First-principles data

We ran vdW-DF-cx on a 2D sheet of TiZrTe4 in P2/m (1-layer-thick film) (remark: doubtful: the k-mesh, or the interpolation on it, may be too coarse) and found that its DOS near E_F (about ±0.2 eV) is 0.323 states/eV per atom.
When CrGe2Se2S in Immm is calculated with DFT-r2SCAN, the DOS near E_F (about ±0.4 eV) is 0.262 states/eV per atom, the spin polarization ratio near the Fermi energy is 98.19 % and the highest spin magnetic moment among all atomic sites is 3.828 μ_B.
We ran DFT-PBE on O_i^0 in KCsBr2 in R-3m (periodic cell with 28 atoms) and found that its largest atomic shift in the host crystal is 0.458 angstrom.
When Y3SbP2 in Immm is calculated with r2SCAN+rVV10 (remark: doubtful: it includes the strain energy of another functional's geometry), the ΔE_mix vs. Fm-3m YSb and Fm-3m YP is 59.33 meV per atom.
When Si_As in Hf3As2S3 in P-62m (1 in every 6 substituted) is calculated with DFT-PBE, the lattice parameter along the a axis is 7.172 angstrom, the cell length c is 3.674 angstrom, the doped-site bond distance d_avg, averaged over the 6 nearest neighbours is 2.855 angstrom and the volume change per atom is -0.585 %.
When a neutral S vacancy in ZnS in I-4m2 (under -1.2% of biaxial strain in the (001) plane, 32-atom cell) is calculated with PBE0@PBE, the calculated largest energy gap near the Fermi level is 3.394 eV and the calculated occupied-unoccupied gap is 3.394 eV. When undoped ZnS (β, F-43m) is measured, the band gap is 3.66 eV.
We ran DFT-PBE on Ru_Fe (site 3 of 3) in Co5Fe3 in Pmm2 (with 16.7% ruthenium) and found that its DOS near E_F (about ±0.4 eV) is 1.025 states/eV per atom, its spin polarization ratio near the Fermi energy is -58.89 %, its total spin moment per cell is 32.04 μ_B and its highest spin magnetic moment among all atomic sites is 2.743 μ_B.
We ran DFT-PBE on the (001) face of CrB-type CaSi (9.7 Å thin film) (remark: doubtful: it includes the strain energy of another functional's geometry) and found that its γ_surf is 0.76 J/m².
We ran DFT (LDA) on Vac_In^0 in Al2InScO6 in R3 (40-atom supercell, elemental reference states) (remark: doubtful: it includes the strain energy of another functional's geometry) and found that its defect formation enthalpy ΔH_f is 8.45 eV.
We ran DFT-PBE on Ag substituting for Ni (next to 4 Ni, 3 Pt and 3 Si) in IrPt2Ni5Si4 in P3m1 (20% Ag) and found that its DOS near E_F (about ±0.4 eV) is 0.395 states/eV per atom.
When Vac_Nb^0 in NbZrO4 in P-4m2 (periodic cell with 24 atoms) is calculated with DFT (LDA), the DOS near E_F (about ±0.4 eV) is 0.248 states/eV per atom.
We ran DFT-r2SCAN on Se_Pt^0 in PtSeTe in P3m1 (periodic cell with 27 atoms) and found that its avg. 1NN radial relaxation around the defect (+ outward, − inward) is 0.174 angstrom and its largest atomic shift in the host crystal is 0.427 angstrom.
When a 2D sheet of ScCl3 in R-3 (1-layer-thick film) is calculated with DFT (LDA) (remark: doubtful), the m_h* (harmonic average over directions) is 0.815 m_e.
When Te substituting for As (site 5 of 5) in Ga2Al4PAs5 in P3m1 (1 in 15) is calculated with DFT (LDA), the calculated largest energy gap near the Fermi level is 0.859 eV and the calculated occupied-unoccupied gap is 0.000 eV.
When FeCrOs2Sb6As2 in Cm is calculated with DFT-PBEsol, the DOS near E_F (about ±0.4 eV) is 0.309 states/eV per atom, the spin polarization ratio near the Fermi energy is -11.54 %, the highest spin magnetic moment among all atomic sites is 2.095 μ_B and the ΔE_mix vs. Pm OsFeSb3As and Pm OsCrSb3As is -5.540 meV per atom.
When the (110) face of Na4H3F in P4/mmm (9.6 Å thin film) is calculated with DFT-PBE, the ionization potential (IP) is 4.32 eV.